hexagonal BHS (P6₃mc) was studied in HSE06+D3, where its magnetization M equals 0.00 μB per atom.
Within DFT (r2SCAN), LiDy6VO12 (Cm) (remark: 4f moments left out) is found to have a magnetization M of 0.00 μB per atom.
orthorhombic Ca₂CuO₃ (Immm) was studied in r²SCAN+U, where its magnetization M equals 0.00 μB per atom.
monoclinic Mg₃InN₃ (P2/m) was studied in DFT (r2SCAN), where its magnetization M equals 0.00 μB per atom.